Calculations on a Zn atom (neighbours O at 1.86, 1.88 and 2.05 Å; nearest metal Zn at 2.95 Å; 2.16 Å from the defect) at an O vacancy (charge +1; the missing O was bonded to 1 Ga and 2 Zn; nearest metals Ga at 1.8 Å, Zn at 2.0 Å, Zn at 2.2 Å, In at 2.9 Å and Ga at 3.4 Å) in amorphous In-Ga-Zn-O (In:Ga:Zn = 5:1:3) with LAK on r²SCAN geometries (remark: not checked against measurements; a learned potential made the glass; the isotropic part lacks core polarization; this form is never the stable one in HSE06) yield an isotropic ⁶⁷Zn hyperfine coupling of 5.6 MHz, a principal ⁶⁷Zn hyperfine value (smallest in size) of 0.8 MHz, a principal ⁶⁷Zn hyperfine value (middle in size) of 4.8 MHz and a principal ⁶⁷Zn hyperfine value (largest in size) of 11.2 MHz.
Calculations on Cd$_{4}$Cu$_{7}$As (#58) (r2SCAN-relaxed structure, c < a < b) with PBEsol + Boltzmann transport with a constant relaxation time (remark: the same calculation in r2SCAN missed its lab check on Hall coefficients for a constant mean free path; a component's sign depends on the scattering that is assumed) yield an ordinary weak-field Hall coefficient at 295 K (negative if electron-like) (field along a) of 0.044 ×10⁻¹⁰ m³/C, an ordinary weak-field Hall coefficient at 295 K (negative if electron-like) (field along b) of 0.756 ×10⁻¹⁰ m³/C, an ordinary weak-field Hall coefficient at 295 K (negative if electron-like) (field along c) of 0.509 ×10⁻¹⁰ m³/C and an ordinary weak-field Hall coefficient at 295 K (negative if electron-like) (averaged over directions) of 0.436 ×10⁻¹⁰ m³/C.
With RPBE//rev-vdW-DF2, we obtain for cyclo[CCH(O)CHCHCHCH](ads) → CHCHCHCHCCHO(ads) on Ir(211) (remark: not checked against measurements) a reaction energy (each species adsorbed separately) of -1.36 eV.
With DFT (PBEsol), we obtain for RuAl (ruthenium aluminide) (#221) (fully relaxed (110)[1$\bar{1}$1] shear deformation) (remark: not checked against measurements; in r2SCAN an instability sets in before the peak) an engineering shear strain at the peak stress of 24.5 %.
Calculations on a Zn atom (neighbours O at 1.93, 1.95, 2.03 and 2.05 Å; nearest metal Zn at 2.55 Å; 1.83 Å from the defect) at an O vacancy (charge +2; the missing O was bonded to 2 In and 2 Zn; nearest metals Zn at 1.8 Å, Zn at 2.4 Å, In at 2.6 Å, Zn at 2.6 Å and In at 2.7 Å) in a-In-Zn-O (cation ratio In:Zn = 1:3) with LAK on r²SCAN geometries (remark: such values missed their lab check; a learned potential made the glass) yield a quadrupole coupling C_Q of ⁶⁷Zn of 18.1 MHz and a field-gradient asymmetry η of 0.41.
Calculations on an Ir atom (in C10H14IrO4; bonded to 4 O, and to 2 N of the surface) of the adsorbed product of the step N-H* + Ir(acac)3 → N-Ir(acac)2* + Hacac on NH$_{2}$/NH-terminated β-Si$_{3}$N$_{4}$(0001) with 6.0 NH$_{2}$ nm⁻² and 6.0 NH nm⁻² (at a coverage of 0.67/nm²) with r²SCAN on r²SCAN+rVV10 geometries (remark: the product may have lower forms) yield a Bader charge of Ir (ground state) of 1.40 e, a Bader charge of Ir (with the core hole, counting its charge) of 1.36 e and an adsorbate's gain of Bader electrons with the core hole (which overstates the charge transfer) of 0.40.
With DFT (r2SCAN), we obtain for an In atom (bonded to 6 O at 2.08 to 2.37 Å) in amorphous InGaZnO$_{4}$ generated with a cooling rate of 270 K/ps (non-defective cell, melt-quench realization 6) (remark: such values missed their lab check, which had only other elements; a learned potential made the glass) a quadrupole coupling C_Q of ¹¹⁵In of 208 MHz and a field-gradient asymmetry η of 0.42.
With r²SCAN+rVV10, we obtain for wurtzite-type Al$_{0.67}$Sc$_{0.33}$N doped with beryllium on 2.08% of the cation sites and oxygen on 2.08% of the anion sites (zero stress, one Al$_{31}$Sc$_{16}$BeN$_{47}$O SQS supercell, coherent switching path through the planar layered-hexagonal structure) a volume per cation site (at the transition state) of 21.91 Å³, a c/a ratio (at the transition state) of 1.287 and a calculated band gap (at the transition state) of 2.03 eV.
With r²SCAN+rVV10, we obtain for the reaction Si-O + HBr → Si-Br + H-O of one molecule with one Si-O bond in organosilicate glass (SiCOH) with one methyl group to each Si (modelled as Si22C22O33H66) (at one 1.63 Å bond picked as typical, with the attacked Si bonded to 3 O and 1 C, and the leaving O to 2 Si at an angle of 133° to the bond) (remark: this method missed its lab check on reaction energies; the glass is a bond-switching model) a free energy of reaction (each gas at 1 bar, 25 °C) of 1.04 eV, a free energy of reaction (each gas at 1 bar, 400 °C) of 1.59 eV and a free energy of reaction (each gas at 1 bar, 900 °C) of 2.30 eV.
Calculations on Mo((CH3)3CN)2(N(CH3)2)N adsorbed on Mo/N-terminated β-Mo2N(001) with RPBE//rev-vdW-DF2 (remark: the same calculation in rev-vdW-DF2 missed its lab check; the program warned about an electronic state) yield a formation energy (against Mo(s), CH4(g), NH3(g) and H2(g)) of 9.56 eV.
Calculations on CH$_{2}$OH(a) → HCHO(a) + H(a) on CoSi(100)-Co/Si with rev-vdW-DF2 (remark: not checked against measurements) yield a reaction energy (each species adsorbed separately) of -0.30 eV.
Calculations on the gas-phase reaction SiMe3(OEt) + HF → SiMe2F(OEt) + CH4 with transition-state theory on CCSD(T)//PBE0-D3(BJ) (remark: not checked against measurements; the barrier from the reactants' complex may be much higher) yield a log10 of the rate per molecule in s⁻¹ under 100 Pa of the co-reactant (200 °C) of -13.3, a log10 of the rate per molecule in s⁻¹ under 100 Pa of the co-reactant (300 °C) of -10.6 and a log10 of the rate per molecule in s⁻¹ under 100 Pa of the co-reactant (400 °C) of -8.6.
Calculations on N segregated to the coincidence interface between Mo(110) and Ti(0001) (1 solute per 1.05 nm², 15:14 surface unit cell match, twist angle 0.4°, Ti strain 1.4% and -0.6%) with DFT (PBEsol) (remark: not checked against measurements; an idealized interface, with no sites tried inside the Ti; the partner has distorted) yield a segregation energy from an interstitial site in bulk Mo (negative if bound) (most stable site) of -3.74 eV.
With r²SCAN+rVV10, we obtain for the reaction Hf(NMe2)4 → Hf(NMe2)3* + NMe2* (Hf(NMe2)4 = tetrakis(dimethylamido)hafnium) at a full inhibitor layer of benzaldehyde (bound by benzaldehyde → C7H5O* + ½ H2; 2.5 per nm²) on bare Ru(0001) (1.57 nm² cell) (remark: an unconfirmed saddle; the inhibitors move aside, over an unknown barrier) a reacting Hf-N distance at the transition state of 2.33 Å and a reacting N-Ru distance at the transition state of 2.75 Å.
With HSE06-D3(BJ)//r²SCAN+rVV10, we obtain for the ligand transfer F* + CCl4 → Cl* + CFCl3, which hands Cl to a top Al atom (originally bonded to 3 O and 3 F) on fluorinated α-Al$_{2}$O$_{3}$(0001) with 15.3 F/nm² (lateral cell area of 1.37 nm²) (remark: not checked against measurements) an adsorption energy before reaction (negative if bound) of -0.38 eV and a reaction energy (from the separated reactants to the separated products, in the surface's lowest form found) of 0.77 eV.
Calculations on oxygen vacancy in amorphous In–Ga–Zn–O (In:Ga:Zn = 1:3:6) (mean over samples, Fermi level at the conduction band minimum, against ½O$_{2}$) with HSE06 (relaxed in HSE06) (remark: a learned potential made the glass; not checked against measurements) yield a formation energy at the most stable site (charge +2) of 2.68 eV and a formation energy at the most stable site (charge 0) of 2.52 eV.
Calculations on the reaction Ge-O + H2 → Ge-H + H-O of one molecule with one Ge-O bond in non-crystalline GeO$_{2}$ (pre-reaction complex at a representative 1.75 Å Ge–O bond, attacked Ge coordinated by 4 O, leaving O by 2 Ge at 132° to that bond) with r²SCAN+rVV10 (remark: a learned potential made the glass) yield a distance from the attacked Ge to the leaving O of 1.75 Å, a distance from the attacked Ge to the molecule's attacking H of 4.67 Å, a distance from the molecule's attacking H to the transferred H of 0.74 Å and a distance from the leaving O to the transferred H of 4.22 Å.
With harmonic transition-state theory on optB88-vdW//rev-vdW-DF2, we obtain for *Al(C$_{2}$H$_{5}$)Br → *Al(C$_{2}$H$_{5}$) + *Br on Al$_{3}$Ta(110) (Al-terminated) (remark: the same calculation in rev-vdW-DF2 missed its lab check on barriers; the saddle has no imaginary mode on a rigid slab) a log10 of the forward rate constant in s⁻¹ (200 °C) of 8.4, a log10 of the forward rate constant in s⁻¹ (300 °C) of 9.1, a log10 of the forward rate constant in s⁻¹ (400 °C) of 9.7 and a log10 of the backward rate constant in s⁻¹ (300 °C, per site at unit coverages) of 12.3.
Calculations on an O atom (bonded to 1 Ga and 3 Zn at 1.86 to 2.21 Å) in a-Ga-Zn-O (cation ratio Ga:Zn = 1:2) (non-defective cell, melt-quench realization 2) with r²SCAN with semicore states (remark: such values missed their lab check; a learned potential made the glass) yield a quadrupole coupling C_Q of ¹⁷O of 1.81 MHz.
With DFT (r2SCAN), we obtain for polar orthorhombic (Pca21) ZrO2 with Fe on 6.25% of the cation sites and compensating vacancies on 1.56% of the O sites (stress-free, one quasi-random Zr30Fe2O63 cell, uniform polarization reversal with oxygen crossing the cation planes, through Pbcm) (remark: the same calculation in r2SCAN+rVV10 missed its lab check; real films switch at far lower fields) an intrinsic coercive field from the path's steepest slope (forward) of 13.8 MV/cm and an intrinsic coercive field from the path's steepest slope (backward) of 13.0 MV/cm.
With DFT (PBEsol), we obtain for the band of the bend of OH bonded to Si (the 3rd highest in wavenumber of 3 such; one mode per cell) at the reacting site after the step O-H* + SiMe2(NMe2)2 → O-SiMe2(NMe2)* + HNMe2 on α-cristobalite SiO2(101) with 4.9 single silanols per nm² (1.6 nm² cell) (remark: such values missed their lab check in r2SCAN+rVV10; the product may have lower forms) a harmonic wavenumber of 940 cm-1.
With r²SCAN+rVV10, we obtain for LaAlO$_{3}$ crystallized in a perovskite lattice ((001) epilayer with -2% biaxial strain, sp. gr. I4/mcm) (remark: not checked against measurements) a share of O in the valence band edge of 0.96, a share of La in the conduction band edge of 0.90 and a share of O in the conduction band edge of 0.10.
Calculations on a defect pair of H at an interstitial site and a substitutional P impurity at the Si site in zincblende Si$_{0.5}$Ge$_{0.5}$ (#216) (an ordered alloy, charge +1, spin 1/2, about C3v symmetry, nucleus: P with 1 H at 1.50 Å and 3 Ge at 2.37 to 2.38 Å, part of the defect, 3.35 Å from the atom with the most spin) with hybrid DFT (HSE06) (remark: this charge is never the stable one; the isotropic part lacks core polarization) yield an isotropic ³¹P hyperfine coupling a of 417 MHz and an axial ³¹P hyperfine coupling b (A∥ = a + 2b) of 81.0 MHz.
Calculations on a substitutional Ru impurity at the Al site in wurtzite aluminum nitride (spin magnetic moments of 1 and 0 μB in charge states +2 and +1, respectively) with DD-r²SCAN (remark: such barriers missed their lab check, and real ones can be far lower) yield a Marcus capture barrier (hole capture at charge +1) of 0.16 eV.
Calculations on a substitutional C impurity at the Ba site in rhombohedral barium titanate (atoms exchanged with reservoirs of the pure elements) with r²SCAN with HSE06 band edges (remark: not checked against measurements) yield a formation energy with Fermi level in mid gap of 6.35 eV and a most stable charge with Fermi level in mid gap of 2 e.
Calculations on the reaction O-H* + Hf(NMe2)4 → O-Hf(NMe2)3* + HNMe2 (Hf(NMe2)4 = tetrakis(dimethylamido)hafnium) at a full inhibitor layer of butanal (bound by butanal + H* → C4H9O*; 3.0 per nm²), less one molecule per cell, on hydroxylated monoclinic ZrO$_{2}$ ($\bar{1}$11) surface with a bridging OH density of 4.5 nm⁻² (1.33 nm² supercell, gas pressure 10 Pa) with transition-state theory on HSE06-D3(BJ)//r²SCAN+rVV10 (remark: not checked against measurements; an unconfirmed saddle; the separated products may be too high; with estimated vibrations) yield a log10 of the net rate per site in s⁻¹, ignoring competing reactions (150 °C) of 4.1, a log10 of the net rate per site in s⁻¹, ignoring competing reactions (250 °C) of 4.1 and a log10 of the net rate per site in s⁻¹, ignoring competing reactions (350 °C) of 4.0.
With RPBE//rev-vdW-DF2, we obtain for the reaction EtCpH* → (EtCp)* + H* on Ni-terminated δ-Ni2Si(100) (axes b < a < c) (EtCpH: 1-ethylcyclopentadiene) (remark: not checked against measurements) a reaction energy (each species adsorbed separately) of 0.23 eV.
With r²SCAN molecular dynamics, we obtain for one impact of a neutral 48 eV Ar atom on (0001) surface of graphite (incident along the normal, aimed at a point 0.1 Å from the middle of the widest gap between the top atoms, on a line that passes 1.32 Å from C at the top and 1.36 Å from C at the top, slab at 0 K) (remark: not checked against measurements; one trajectory, not a mean) a kinetic energy of the reflected Ar of 7.30 eV, a share of its energy that the reflected Ar keeps of 15.2 %, an exit angle of the reflected Ar (from the normal) of 9 degrees and a scattering angle of the reflected Ar (from its incident direction) of 171 degrees.
With scalar-relativistic PBE0, we obtain for the isolated neutral P–Ir diatomic system (b = 0 trajectory on the lowest electronic state found, as a function of relative translational energy) (remark: not checked against measurements) a distance of closest approach (at 1000 eV) of 0.580 Å and a distance of closest approach (at 3000 eV) of 0.4081 Å.
With B2GP-PLYP-D3(BJ)//ωB97X-D3(BJ), we obtain for gaseous H2CN (name: methaniminyl radical) (remark: not checked against measurements) a vertical ionization energy of 10.65 eV, an adiabatic ionization energy (the cation is rearranged) of 7.33 eV, a vertical electron affinity of 0.33 eV and an anion vertical detachment energy of 0.55 eV.
Calculations on the gas-phase dissociation RhCp(C2H4)⁻ → Rh(C2H4) + Cp⁻ with ωB97M-V//ωB97X-D3(BJ) (remark: not checked against measurements) yield a dissociation energy at 0 K of 2.39 eV.
With ωB97M-V//ωB97X-D3(BJ), we obtain for the gas-phase reaction ZrClI⁻ → ZrI + Cl⁻ (remark: not checked against measurements; a ground state's spin is unsure) a dissociation energy at 0 K of 3.40 eV.